We ran DFT (r2SCAN) on Ac$_2$AsH$_2$I [P$\bar{3}$m1] and found that its compression modulus is 49 GPa.
We ran DFT (r2SCAN) on Zr$_{10}$GaSb$_6$ [P$\bar{3}$1m] and found that its formation energy is -0.83 eV atom⁻¹.
When Fe$_2$IrZn [P4/mmm] is calculated with DFT (r2SCAN) (remark: metallic, and in good metals electrons carry most of the heat), the bulk modulus divided by modulus of rigidity is 2.59, the compressional wave velocity is 5.00 km/s, the transverse sound velocity is 2.52 km/s, the Debye sound velocity v$_D$ is 2.83 km/s, the Debye characteristic temperature is 358 K and the amorphous limit of the lattice thermal conductivity is 1.0 W m-1 K-1.
We ran DFT (r2SCAN) on Sr$_3$Pt$_7$Cu$_2$ [R$\bar{3}$m] and found that its G-modulus is 56.7 GPa, its modulus of elasticity is 150 GPa, its Poisson ratio (ν) is 0.32, its mass density is 13 g/cc, its B is 138 GPa and its universal anisotropy index A^U is 0.16.